Calculations on MoO2I2 + NH3 → Mo(NH2O)(OH)I2 (addition, gas phase) with ωB97M-V//ωB97X-D3(BJ) (remark: not checked against measurements) yield a ΔrH(298 K) of 153.7 kJ mol⁻¹, a free enthalpy of reaction ΔrG at 100 °C and 1 bar of 202.8 kJ mol⁻¹, a free enthalpy of reaction ΔrG at 200 °C and 1 bar of 216.4 kJ mol⁻¹, a free enthalpy of reaction ΔrG at 300 °C and 1 bar of 229.9 kJ mol⁻¹ and a free enthalpy of reaction ΔrG at 400 °C and 1 bar of 243.2 kJ mol⁻¹.

With LAK on r2SCAN geometries, we obtain for an O atom (bonded to 3 In and 1 Zn at 1.99 to 2.40 Å) in InGaZnO4 in a low-density amorphous state at 5.24 g/cm³ (non-defective cell, melt-quench realization 7) (remark: such values missed their lab check; a learned potential made the glass; the sign means little, as η is near 1) a ¹⁷O QCC (C_Q) of -3.05 MHz.

Calculations on a Si3≡Si• dangling bond near the HfSiO4/Si(001) interface (0.6 Å into the Si from interface 1, the upper (001) face of Si against HfSiO4, total charge 0, reaction: Si• + HF → Si-F + H) with RPBE + transition-state theory with a kT/h prefactor (remark: one path at one site in one model; the released atom ends up bonded, not free; more than one step, with one saddle converged; not checked against measurements) yield a log10 of the ZPE-corrected forward rate constant in s⁻¹ at 125 °C of -0.2, a log10 of the ZPE-corrected forward rate constant in s⁻¹ at 400 °C of 5.4, a log10 of the backward rate constant in s⁻¹, including ZPE correction, at 125 °C of 8.1 and a log10 of the backward rate constant in s⁻¹, including ZPE correction, at 400 °C of 10.3.

Calculations on the reaction OctPO3H2 → C8H18O3P* + H* (by C-H scission; OctPO3H2 = octylphosphonic acid) on clean Cu(111) (surface cell area 1.48 nm²) with rev-vdW-DF2//r2SCAN+rVV10 (remark: not checked against measurements) yield a reaction energy from the separated reactants to the adsorbed products of -0.34 eV.